Computed values

Formula	Space group	System	Functional	Remark	Result
LaNi2AsN	Cmcm	r2SCAN structure, axes a < c < b	r2SCAN with spin–orbit coupling + Boltzmann transport with a constant mean free path	the same calculation in r2SCAN missed its lab check	apparent carrier density from the size of the mean Hall coefficient at 295 K 19.7 ×10²² cm⁻³; Hall mobility at 295 K per nm of mean free path 0.208 cm²/(V s)
LiNi<sub>2</sub>Si	Fm-3m	r2SCAN structure	HSE06 + Boltzmann transport with a constant mean free path	the same calculation in r2SCAN missed its lab check	apparent carrier density from the size of the mean Hall coefficient at 295 K 53.5 ×10²² cm⁻³; Hall mobility at 295 K per nm of mean free path 0.184 cm²/(V s)
ZrNiAl-type ScRuSi	-	r2SCAN structure	LAK + Boltzmann transport with a constant mean free path	the same calculation in r2SCAN missed its lab check; the mean Hall coefficient's sign depends on the scattering that is assumed; so anisotropic that a polycrystal's value can lie far from the mean	apparent carrier density from the size of the mean Hall coefficient at 295 K 4.37 ×10²² cm⁻³
La3Ir2	R-3	r2SCAN structure	HSE06 + Boltzmann transport with a constant mean free path	the same calculation in r2SCAN missed its lab check; the structure isn't fully relaxed	apparent carrier density from the size of the mean Hall coefficient at 295 K 0.948 ×10²² cm⁻³; Hall mobility at 295 K per nm of mean free path 2.14 cm²/(V s)